Calculated properties

| Formula | Space group | System | Functional | Remark | Result |
|---|---|---|---|---|---|
| Si(100)-2×1 with the dangling bond of every dimer atom saturated by one H | - | etch step (*Si)2(*SiH)Si(NH2) + HCl(g) → (*Si)2SiCl(NH2) + *SiH2 (HCl breaking the Si-Si dimer bond), lateral cell size: 1.18 nm² | HSE06-D3(BJ)//r2SCAN+rVV10 with a ωB97M-V cluster correction | r2SCAN+rVV10 missed its lab check on barriers; a higher saddle may lie on the way | relative TS energy (separated reactants = 0) 1.01 eV; Ea,rev 2.16 eV |
| a parallel bilayer of WSi2N4 in AbBcBbA AbBcBbA stacking | - | under a vertical pressure of 4 GPa, sites lettered from the bottom, anions in capitals | DFT (LDA) | not checked against measurements | energy (enthalpy) relative to AbBcBbA BcCaCcB stacking 132.46 meV per unit cell; interlayer separation measured between the facing planes of atoms 3.141 Å |
| non-crystalline In–Ga–Zn oxide with [In]:[Ga]:[Zn] = 1:3:6 | - | O atom (bonded to 4 Zn at 1.91 to 1.98 Å), no defects, quench #8 | LAK on r2SCAN geometries | such values missed their lab check; a learned potential made the glass | C_Q(¹⁷O) 1.33 MHz |
| hydroxylated monoclinic ZrO2(001), with 7.5 bridging OH per nm² | - | surface O atom (bonded to H and 2 Zr, and to Zr of the adsorbate; level with the adsorbate-free surface's top heavy atom) beside the adsorbed product of the step O-H* + ZrCp(NMe2)3 → O-Zr(C5H5)(NMe2)2* + HNMe2, coverage 0.93 per nm² | PBEsol ΔSCF on r2SCAN+rVV10 geometries | its lab check passed, but had no case like this; the product may have lower forms | O 1s core-level binding energy (CLBE, from the surface's pre-adsorption vacuum level, aligned to one measured peak) 536.95 eV; O 1s relative binding energy (substrate line set to zero) 1.82 eV |
| thermal ALD of molybdenum films on Mo(111) from MoF6, with CH3OH as the second reactant | - | doses: 10 Pa for 2 s then 100 Pa for 10 s, with 5 s purges | a mean-field microkinetic model on RPBE//rev-vdW-DF2 (worse than guessing on published processes) | this model missed its lab check; saturation is unsure, as dense layers rebuild the surface; etching, with solid C favoured; that may be false, as this functional puts deposition too far uphill; not yet steady | net number of Mo atoms deposited per unit area per cycle at 200 °C -2.7 atoms/nm² |
| Ni2Si | Pnma | dissolved Pd, rich limits set by the pure elements or spontaneous vacancies, ignoring other compounds | PBEsol on r2SCAN geometries | the same calculation in r2SCAN missed its lab check | activation energy for Ni-vacancy-mediated diffusion at equilibrium under Ni-rich conditions, referenced to the most stable site 2.54 eV; activation energy for Ni-vacancy-mediated diffusion at equilibrium under Si-rich conditions, referenced to the most stable site 1.58 eV |
| ferroelectric Pca2_1 Hf0.5Zr0.5O2(001) film sandwiched between Ta-terminated TaN(111) electrodes under short-circuit conditions | - | 8 cation planes thick, ordered alloy, rock-salt TaN strained to the film, abrupt single-domain model, polarization relative to cubic fluorite, 1/2 O removed per outermost cation at the top interface, polarized toward the top interface | TASK on r2SCAN+rVV10 geometries | not checked against measurements; an electrode reconstructed | out-of-plane E-field in the film (negative if depolarizing) -3.0 MV/cm |
| gaseous Mo(iPr)Cl5 | - | name: pentachloro(isopropyl)molybdenum | binary-encounter-Bethe (BEB) theory on G0W0 levels//ωB97X-D3(BJ) | not checked against measurements | total ionisation cross section σ_ion for 10 eV electrons 0.0481 Å²; total ionisation cross section σ_ion for 12 eV electrons 1.22 Å²; total ionisation cross section σ_ion for 15 eV electrons 5.23 Å²; total ionisation cross section σ_ion for 20 eV electrons 12.9 Å²; total ionisation cross section σ_ion for 30 eV electrons 23.0 Å²; total ionisation cross section σ_ion for 50 eV electrons 30.7 Å² |
| Cu substituting for Mo at the coincidence interface of tetragonal MoSi2(110) with Si-terminated 3C-SiC(111) | - | one solute atom per 0.71 nm², matched at 4:9 surface cells, rotated by 0.1°, SiC strained by -2% and -2.3% | DFT-r2SCAN | not checked against measurements; an idealized interface, with no sites tried inside the SiC | E_seg^FS, substitutional solute from bulk MoSi2 to the MoSi2 fracture surface (negative = bound) -3.03 eV |
| Cu | Fm-3m | Co-H pair (Co on Cu's site and interstitial H), 108-site supercell, 1.82 Å apart, sharing 4 host neighbours, H beside 5 Cu | DFT-r2SCAN | - | relaxation volume change ΔV_rel on pairing -0.2 Å3; greatest distance moved by a host atom 0.05 Å; Bader charge on Co 0.21 e; shortest cobalt-copper distance 2.51 Å; offset Δr(Co) from the lattice site 0.03 Å; Bader charge on H -0.30 e |
| diffusion of the pair of substitutional Cl and a vacancy on N sites along the Σ3 (111)[1-10] symmetric tilt grain boundary in rock-salt TiN | - | - | DFT-PBEsol | not checked against measurements | defect formation energy at the boundary minus that of the same defect in bulk TiN -0.47 eV |
| hydroxylated α-Al2O3(0001) slab carrying 15.3 bridging OH groups per square nanometre | - | reaction O-H* + O-Ge(OH)3* → (O)2Ge(OH)2* + H2O (condensation; following O-H* + GeCl4 → O-GeCl3* + HCl and then O-GeCl3* + H2O → O-GeCl2(OH)* + HCl and then O-GeCl2(OH)* + H2O → O-GeCl(OH)2* + HCl and then O-GeCl(OH)2* + H2O → O-Ge(OH)3* + HCl; the grafted Ge is bonded to one O and two OH of the surface), computational cell spanning 1.37 nm^2 | r2SCAN+rVV10 | - | zero-point correction to the activation barrier -0.09 eV; ΔZPE of the reaction to the separated products -0.12 eV |
| MoCl4 adsorbed on Si-terminated Mo3Si(110) precovered with 5.9 I per nm² | - | 1.35 nm² cell | optB88-vdW//rev-vdW-DF2 | a rough estimate, and no saddle | energy cost of forcing the molecule through the layer, with respect to the gas 0.38 eV |
| SiO2(101) (α-cristobalite, OSiMe3: 2.4 nm⁻², OH: 2.4 nm⁻²) | - | surface O atom (bonded to H and Si, and to Ta of the adsorbate; 3.4 Å below the adsorbate-free surface's top heavy atom) beside intact adsorbed TaF5, coverage = 0.61/nm2 | HSE06 ΔSCF on r2SCAN+rVV10 geometries | its lab check passed, but had no case like this; one of several forms of this termination | O 1s core-level binding energy (CLBE, from the surface's pre-adsorption vacuum level, aligned to one measured peak) 539.31 eV; O 1s relative binding energy (substrate line set to zero) 2.08 eV |
| non-crystalline In–Ga–Zn oxide with [In]:[Ga]:[Zn] = 2:3:1 | - | In atom (bonded to 6 O; 3.69 Å from the defect) at an O vacancy (charge +2; the missing O was bonded to 1 In and 2 Ga; nearest metals Ga at 1.9 Å, In at 2.0 Å, Ga at 2.2 Å, In at 2.9 Å and Ga at 3.6 Å) | HSE06 on r2SCAN geometries | such values missed their lab check, which had only other elements; a learned potential made the glass; includes a lasting rearrangement of the glass; the sign means little, as η is near 1 | C_Q(¹¹⁵In) 99 MHz |
| NiSi film grown by thermal ALD from sequential Ni(CO)4 and SiH4 exposures, in that order, on Ni/Si-terminated NiSi(111) | - | doses: 10 Pa for 2 s then 100 Pa for 10 s, with 5 s purges | a mean-field microkinetic model on r2SCAN+rVV10//rev-vdW-DF2 (worse than guessing on published processes) | this model missed its lab check; growth from the precursor alone may be false; the model has no sink for the precursor's carbon, so any that stays limits growth; self-limited growth, off the film's composition | net number of Ni atoms deposited per unit area per cycle at 300 °C 9.3 atoms/nm²; net number of Si atoms deposited per unit area per cycle at 300 °C 19 atoms/nm² |